First-principles data

GaSeS (P1) / rev-vdW-DF2 / formation energy: -0.50 eV atom⁻¹
In3Al2As2Sb3 (Cm) / PET-OMAD-S (machine-learned potential) / formation energy: -0.15 eV atom⁻¹
Sr2CaPBi (P4/mmm) / HSE / formation energy: -1.04 eV atom⁻¹
tetragonal Hf3SiO8 (I-42m) / RPA@r²SCAN / formation energy: -3.56 eV atom⁻¹
cubic MnFeRhGe (manganese iron rhodium germanide) (F-43m) / WC / formation energy: -0.24 eV atom⁻¹
monoclinic OsSe2Br12 (C2/m) / r²SCAN+rVV10 / formation energy: -0.43 eV atom⁻¹
monoclinic Li2SiSe3 (Cc) / DFT-LDA / formation energy: -0.89 eV atom⁻¹
orthorhombic Cu2CrSiSe4 (Pmn21) / GGA-PBEsol / formation energy: -0.20 eV atom⁻¹
monoclinic Cu4Ba2SrCaBi4 (C2/m) / SevenNet-0 (machine-learned potential) / formation energy: -0.55 eV atom⁻¹
tetragonal Mn5Fe4Pd intermetallic (P4/mmm) / GGA-PBEsol / formation energy: 0.09 eV atom⁻¹
triclinic AgSb2Br12 (P-1) / rVV10 / formation energy: -0.61 eV atom⁻¹
orthorhombic Y2Sc2BiS3 (yttrium scandium bismuth sulfide) (Cmmm) / GGA-PBEsol / formation energy: -1.70 eV atom⁻¹